Simulation summary

* KRbSn2O3 [R-3m]: LDA enthalpy of formation -1.67 eV per atom
* CoPtGeSi [Pmc2_1], (010) face, slab thickness = 18.1 Å: GGA-PBEsol E_surf 2.00 J/m^2